{"compound": "bare TiN(100) slab", "system": "chlorotrimethylsilane adsorbed, surface cell area 1.16 nm²", "method": "transition-state theory on optB88-vdW//r2SCAN+rVV10", "remark": "not checked against measurements; its electronic state is in doubt", "Arrhenius activation energy of molecular desorption at 250 °C [eV]": 0.61, "log10 of the rate coefficient for molecular desorption in s⁻¹ at 150 °C": 8.9, "log10 of the rate coefficient for molecular desorption in s⁻¹ at 250 °C": 10.3, "log10 of the rate coefficient for molecular desorption in s⁻¹ at 350 °C": 11.2, "log10 of the rate coefficient for molecular desorption in s⁻¹ at 450 °C": 11.9}
{"compound": "clean W(110)", "system": "tetrakis(ethylmethylamido)hafnium adsorbed on a full inhibitor layer of butanal (bound by butanal → C4H7O* + ½ H2; 4.0 per nm²), less one molecule per cell,, surface cell area 1.48 nm²", "method": "transition-state theory on r2SCAN+rVV10", "remark": "not checked against measurements; with estimated vibrations", "Arrhenius activation energy of molecular desorption at 250 °C [eV]": 1.00, "lg(A/s⁻¹) for desorption of the undissociated molecule, T = 250 °C": 20.4, "log10 of the rate coefficient for molecular desorption in s⁻¹ at 150 °C": 8.5, "log10 of the rate coefficient for molecular desorption in s⁻¹ at 250 °C": 10.8, "log10 of the rate coefficient for molecular desorption in s⁻¹ at 350 °C": 12.3}
{"compound": "amorphous Al2O3 surface with an OH density of 7.2 nm⁻²", "system": "HfCl4 adsorbed on a full inhibitor layer of butylphosphonic acid (bound by BuPO3H2 + OH* → PC4H10O3* + H2O; 5.4 per nm²), less one molecule per cell,, surface cell area 1.11 nm²", "method": "transition-state theory on rev-vdW-DF2//r2SCAN+rVV10", "remark": "not checked against measurements; it binds more strongly between the inhibitors; one patch of a glass that a learned potential made; rates may be too high at low temperature; the reference layer relaxed to a lower form; the slab has a lower form; with estimated vibrations", "Arrhenius activation energy of molecular desorption at 250 °C [eV]": 0.68, "log10 of the rate coefficient for molecular desorption in s⁻¹ at 150 °C": 9.4, "log10 of the rate coefficient for molecular desorption in s⁻¹ at 250 °C": 11.0, "log10 of the rate coefficient for molecular desorption in s⁻¹ at 350 °C": 12.0}
{"compound": "OH-terminated amorphous TiO2 (4.1 groups/nm²) bearing O-Ru(PhEt)(Et-chd·H)* formed from Ru(PhEt)(Et-chd) and O-H*", "system": "H2 adsorbed, surface cell area 1.46 nm²", "method": "transition-state theory on HSE06-D3(BJ)//r2SCAN+rVV10", "remark": "not checked against measurements; one patch of a glass that a learned potential made; the precursor's own reaction is doubtful", "Arrhenius activation energy of molecular desorption at 250 °C [eV]": 0.03, "log10 of the rate coefficient for molecular desorption in s⁻¹ at 150 °C": 12.2, "log10 of the rate coefficient for molecular desorption in s⁻¹ at 250 °C": 12.3, "log10 of the rate coefficient for molecular desorption in s⁻¹ at 350 °C": 12.3, "log10 of the rate coefficient for molecular desorption in s⁻¹ at 450 °C": 12.4}
{"compound": "amorphous HfO2 with 6.7 OH per nm²", "system": "(cyclopentadienyl)tris(dimethylamido)hafnium adsorbed on a full inhibitor layer of ethanol (bound by EtOH + OH* → C2H5O* + H2O; 5.9 per nm²), less one molecule per cell,, 1.19 nm² cell", "method": "transition-state theory on HSE06-D3(BJ)//r2SCAN+rVV10", "remark": "not checked against measurements; one patch of a glass that a learned potential made; with estimated vibrations", "Arrhenius activation energy of molecular desorption at 250 °C [eV]": 0.90, "log10 of the rate coefficient for molecular desorption in s⁻¹ at 150 °C": 8.4, "log10 of the rate coefficient for molecular desorption in s⁻¹ at 250 °C": 10.4, "log10 of the rate coefficient for molecular desorption in s⁻¹ at 350 °C": 11.8}
{"compound": "clean Mo(110)", "system": "diethylzinc adsorbed on a full inhibitor layer of aniline (bound by aniline → C6H6N* + ½ H2; 2.6 per nm²), less one molecule per cell,, surface cell area 1.54 nm²", "method": "transition-state theory on rev-vdW-DF2//r2SCAN+rVV10", "remark": "not checked against measurements; with estimated vibrations", "Arrhenius activation energy of molecular desorption at 250 °C [eV]": 1.56, "log10 of the rate coefficient for molecular desorption in s⁻¹ at 150 °C": -0.8, "log10 of the rate coefficient for molecular desorption in s⁻¹ at 250 °C": 2.7, "log10 of the rate coefficient for molecular desorption in s⁻¹ at 350 °C": 5.1}
{"compound": "amorphous SiO2 with 4.1 OH per nm²", "system": "bis(ethylcyclopentadienyl)ruthenium adsorbed on a full inhibitor layer of acetic acid (bound by AcOH + OH* → C2H3O2* + H2O; 3.4 per nm²), 1.45 nm² cell", "method": "transition-state theory on rev-vdW-DF2//r2SCAN+rVV10", "remark": "not checked against measurements; one patch of a glass that a learned potential made; the slab has a lower form; with estimated vibrations", "Arrhenius activation energy of molecular desorption at 250 °C [eV]": 0.63, "log10 of the rate coefficient for molecular desorption in s⁻¹ at 150 °C": 10.7, "log10 of the rate coefficient for molecular desorption in s⁻¹ at 250 °C": 12.2}
{"compound": "clean Cu(111)", "system": "methoxo(methyl)bis(methylcyclopentadienyl)hafnium adsorbed on a full inhibitor layer of ethanol (bound by EtOH → C2H5O* + ½ H2; 4.7 per nm²), less one molecule per cell,, surface cell area 1.48 nm²", "method": "transition-state theory on rev-vdW-DF2//r2SCAN+rVV10", "remark": "not checked against measurements; the inhibitors move aside, over an unknown barrier; with estimated vibrations", "Arrhenius activation energy of molecular desorption at 250 °C [eV]": 0.67, "log10 of the rate coefficient for molecular desorption in s⁻¹ at 150 °C": 10.8, "log10 of the rate coefficient for molecular desorption in s⁻¹ at 250 °C": 12.3}